Simulation summary

Compound & Symmetry & Case & Functional & Remark & Result \\
\hline
P on Si's site with added H near the interface of nitrided SiO2 on 4H-SiC(11-20) & - & 2.2 Å deep in the 4H-SiC, measured from interface 1 & r2SCAN meta-GGA & one site in one model; its depth differs with its charge; not checked against measurements & energy to release H into an interstitial site 6.8 Å into 4H-SiC, Fermi level at the 4H-SiC valence-band maximum 1.66 eV; energy to release H into an interstitial site 6.8 Å into 4H-SiC, Fermi level mid-gap in 4H-SiC 1.66 eV; binding energy of H (positive for bound) referenced to the H interstitial 6.8 Å deep in 4H-SiC, E$_F$ at the conduction-band minimum of 4H-SiC 0.89 eV \\
α-cristobalite SiO$_2$(101) with a single-silanol surface concentration of 4.9 × 10¹⁴ cm⁻² & - & reaction O-AlMe(OiPr)* + N2O → O-Al(OMe)(OiPr)* + N2 (oxidant's insertion; following O-H* + AlMe2(OiPr) → O-AlMe(OiPr)* + CH4; the grafted Al is bonded to one O and one OH of the surface), 1.63 nm² surface cell & RPBE//r²SCAN+rVV10 & not checked against measurements & energy change on reactant adsorption (adsorbed minus separated) 0.10 eV; reaction energy with reactants and products at infinite separation -2.76 eV; reaction energy ΔE$_r$ before product desorption, referenced to the separated reactants -2.69 eV; desorption energy of the gas-phase product -0.08 eV \\
the third transition state in the aqueous cleavage of the Si-O bond of Si(OH)2F-OSi(OH)3 (a cluster model of SiO2) by water & - & 6 further explicit waters, in pure water, associative path; at this point: H transfer & B3LYP-D4/C-PCM & - & Si–O distance to the leaving group 1.870 angstrom; imaginary-mode frequency ν$_i$ (magnitude) 631 1/cm \\
monoclinic HfO2 & P21/c & La on Hf's site next to interstitial Cu, charge -2 & r2SCAN meta-GGA & such values missed their lab check & initial-state O 1s BE shift vs. pristine bulk (one atom, 4.6 Å from defect center) -0.62 eV \\
reaction HfCp2Cl2* + H* → HfCpCl2* + CpH* on Hf/N-terminated HfN(100) & - & - & harmonic transition-state theory on rev-vdW-DF2 & this method missed its lab check on barriers; a lower minimum lies just before the saddle; only an estimate, as no saddle converged & log10 of the forward rate constant in s⁻¹ at 200 °C, per site at unit coverages 2.2; log10 of the forward rate constant in s⁻¹ at 300 °C, per site at unit coverages 3.9; log10 of the forward rate constant in s⁻¹ at 400 °C, per site at unit coverages 5.1 \\
gaseous MgCp(SiH3) & - & name: (cyclopentadienyl)(silyl)magnesium & G0W0@ωB97X-D3(BJ)//ωB97X-D3(BJ) & not checked against measurements & E$_B$ of occupied level 2 (numbered from the HOMO, degenerate levels grouped) 9.1 eV; E$_B$ of occupied level 3 (numbered from the HOMO, degenerate levels grouped) 11.8 eV; E$_B$ of occupied level 4 (numbered from the HOMO, degenerate levels grouped) 13.3 eV; E$_B$ of occupied level 5 (numbered from the HOMO, degenerate levels grouped) 13.8 eV; E$_B$ of occupied level 6 (numbered from the HOMO, degenerate levels grouped) 14.0 eV; E$_B$ of occupied level 7 (numbered from the HOMO, degenerate levels grouped) 16.9 eV \\
reaction Mo((CH3)3CN)2(N(CH3)2)2* → Mo((CH3)3CN)2(N(CH3)2)* + N(CH3)2* on Si-terminated Mo5Si3(110) & - & - & rev-vdW-DF2 & this method puts whole depositions too far uphill & energy of reaction with all species adsorbed separately -1.38 eV \\
the gas-phase protolysis Ta(NH2)3Cl2 + NH3 → Ta(NH2)4Cl + HCl & - & - & transition-state theory with Eckart tunneling on r²SCAN-D4//ωB97X-D3(BJ) & the same calculation in ωB97M-V missed its lab check on rates & log10 of the bimolecular rate constant in cm³/(molecule·s) at 100 °C (high-pressure limit) -19.6; log10 of the bimolecular rate constant in cm³/(molecule·s) at 200 °C (high-pressure limit) -17.7; log10 of the bimolecular rate constant in cm³/(molecule·s) at 300 °C (high-pressure limit) -16.7; log10 of the bimolecular rate constant in cm³/(molecule·s) at 400 °C (high-pressure limit) -16.2 \\
Ga$_2$SeTe$_2$ monolayer, α-In$_2$Se$_3$ structure, tellurium-gallium-selenium-gallium-tellurium from the bottom & - & in a form with both metals fourfold, on its own relaxed lattice & DFT (PBEsol) & not checked against measurements; the gap closes away from the polar form, so it's sensitive to the k-mesh & total energy referenced to the polar state -40.98 meV per 5-atom cell \\
indium zinc oxide (amorphous, 2 In per 1 Zn) & - & In atom (bonded to 5 O; to 6 O without the defect; 2.41 Å from the defect) at an O vacancy (charge +2; the missing O was bonded to 4 In; nearest metals In at 2.3 Å, In at 2.4 Å, In at 2.5 Å, In at 2.8 Å and Zn at 3.4 Å) & r2SCAN meta-GGA & not checked against measurements; a learned potential made the glass; without the cell's charged background, about 0.2 eV higher per unit of positive charge; with the core hole its sign may differ & initial-state In 1s core-level binding energy shift relative to the In average in the defect-free film 0.46 eV; initial-state In 1s core-level binding energy shift relative to the same atom in the defect-free structure 0.62 eV \\
regular Si atom (as a self-trapping site) near the interface of SiO2 on Si3N4 & - & interface 1, depth 5.4 Å into a-Si$_3$N$_4$, 4 nitrogen neighbors & HSE06 hybrid DFT & one site in one model; the carrier is trapped on other atoms nearby; this method missed its lab check & thermodynamic charge-state transition energy (0/-1) measured from the valence band top of amorphous Si$_3$N$_4$ 3.32 eV; conduction band minimum of amorphous Si$_3$N$_4$ minus the (0/-1) charge transition level 1.13 eV; thermodynamic charge-state transition energy (0/-1) measured from the valence band top of amorphous SiO$_2$ 5.73 eV; conduction band minimum of amorphous SiO$_2$ minus the (0/-1) charge transition level 1.74 eV \\
WF6 adsorbed on GaN(0001), with three Cl for every four top Ga atoms & - & coverage 0.95 per nm², intact & RPBE-D3//r²SCAN+rVV10 & not checked against measurements; the slab has an unscreened polarization field & adsorbate binding energy E$_b$ (more negative = stronger binding) -0.22 eV \\